At the RPBE//rev-vdW-DF2 level, the reaction IrCl(CO)3(g) + Al(CH3)3(g) + 1/2 H2(g) → Ir(s) + Al(CH3)2Cl(g) + 3 CO(g) + CH4(g) (remark: this method missed its lab check, putting depositions too far uphill) shows an electronic energy of reaction of 0.18 eV, a free energy of reaction, ΔGr, at 200 °C and a partial pressure of 1 bar for each gas of -1.44 eV, a free energy of reaction, ΔGr, at 300 °C and a partial pressure of 1 bar for each gas of -1.77 eV and a free energy of reaction, ΔGr, at 400 °C and a partial pressure of 1 bar for each gas of -2.08 eV.
At the r2SCAN level, an unsupported (001) film with a thickness of 1.17 nm, made of tetragonal molybdenum disilicide (MoSi2) in I4/mmm, #139 (9 atomic layers, both faces Si-terminated and cut 1.29 Å above the next Mo layer, with 9.7 H atoms/nm² adsorbed in an ordered layer on the top face, 300 K, current along [010]) (remark: not checked against measurements) shows a conductance per unit width in the ballistic limit of 5.23 G₀/nm, a ballistic Landauer conductance per cross-sectional area G/A of 0.346 ×10¹⁵ S/m², a per-area ballistic conductance ratio (G/A)/(G/A)_bulk of 3.19, a relative conductivity σ/σ_bulk (constant-τ approximation, same τ for both) of 2.16 and a ballistic conductance relative to the clean film along the same crystal direction of 1.54.
At the scalar-relativistic r2SCAN level, an isolated pair of neutral Ru and Pb atoms (lowest electronic state found, head-on collision, by centre-of-mass energy) (remark: not checked against measurements) shows a closest-approach distance at 1000 eV of 0.751 Å and a closest-approach distance at 3000 eV of 0.550 Å.
At the PBEsol ΔSCF on r2SCAN+rVV10 geometries level, a clean a-InGaZnO4 slab (remark: its lab check passed, but had no case like this; one small patch, and a learned potential made the glass) shows an O 1s binding energy (interior line, about 5 Å deep, referenced to the vacuum level, calibrated to one measured line) of 536.09 eV.
At the r2SCAN+rVV10 level, an N atom (in C2H6N; bonded to 2 C, and to 2 Mo of the surface) of the adsorbed product of the step Ta(NMe2)5 → Ta(NMe2)4* + NMe2* on pristine Mo(110) (coverage 0.89 per nm²) (remark: the product may have lower forms) shows a N-C bond distance of 1.46 Å, a shortest adsorbate–surface N–Mo distance of 2.20 Å, a distance from N to the farthest surface Mo atom bonded to it of 2.24 Å and a height relative to the topmost heavy atom of the surface before adsorption of 1.8 Å.
According to r2SCAN+rVV10, wurtzite GaN with Ca on 16.7% of the cation sites and Si on 16.7% of the cation sites ((0001) film at -2% biaxial strain, one quasi-random Ga32Ca8Si8N48 cell, single domain) (remark: this method missed its lab check; functionals disagree widely) has an effective thin-film piezoelectric coefficient d33,f (substrate-clamped, along the surface normal) of 1.19 pm/V.
At the TASK level, a Se vacancy near the interface of amorphous HfO2 on monolayer WSe2 (1.6 Å into the monolayer WSe2 from interface 1) (remark: one site in one model; shallow levels aren't counted) shows a stable defect charge at EF = EV of 1L-WSe2 of 0.00 e and a charge state with the lowest formation energy for EF at the CBM of ML WSe2 of -1 e.
According to LAK on r2SCAN geometries, an O atom (bonded to 3 In and 1 Zn; 2.86 Å from the defect) at interstitial H (charge -1; as H on metal; nearest metals Ga at 1.8 Å, In at 1.8 Å, Zn at 2.9 Å, In at 3.0 Å and In at 3.3 Å) in amorphous oxide with a metal composition of In:Ga:Zn = 3:1:2 (remark: such values missed their lab check; a learned potential made the glass; usually not the lowest form at this charge) has a C_Q(¹⁷O) of 1.42 MHz.
At the transition-state theory on rev-vdW-DF2//r2SCAN+rVV10 (no better than guessing on published processes) level, the initial uptake of MoCl5 with no inhibitor on bare Mo(110) versus dried amorphous SiO2, with strained, exposed Si and 1.4 free OH per nm² (precursor at 10 Pa) (remark: this method missed its lab check on sticking probabilities; first steps on ideal surfaces, not a film's selectivity; one patch of a glass that a learned potential made; the limits are for a further step that takes 1 s or no time; the slab has a lower form; this approach missed its lab check on selectivity; uptake on Mo(110) may be too high; uptake on dried SiO2 may be too high) shows a lower limit of log10 of the uptake rate on Mo(110) over that on dried SiO2 (550 °C) of 0.0 and a upper limit of log10 of the uptake rate on Mo(110) over that on dried SiO2 (550 °C) of 1.6.
At the RPBE level, the Mn_Al substitutional defect at the (101) symmetric [010]-tilt grain boundary in θ-CuAl2 (one solute atom per 0.92 nm²) (remark: not checked against measurements; a lower structure of the clean boundary exists) shows a lowest segregation energy, referenced to a substitutional site in bulk CuAl2 (negative values favour segregation) of -0.12 eV.
According to RPBE//rev-vdW-DF2, the reaction CH3C(C)CH2* → CH3C(C)CH* + H* on W(110) has a transition-state energy relative to the adsorbed reactant of 0.38 eV.
At the PBEsol level, polar orthorhombic (Pca21) ZrO2 with Ga on 6.25% of the cation sites, Sc on 6.25% of the cation sites and compensating vacancies on 3.12% of the O sites (stress-free, one quasi-random Zr28Ga2Sc2O62 cell, single domain, axis 1 the long one and 3 along the polarization as counted from fluorite) (remark: not checked against measurements; the polar phase is strongly distorted; functionals disagree widely) shows an effective piezoelectric coefficient d33,f of a clamped film along c of -6.93 pm/V.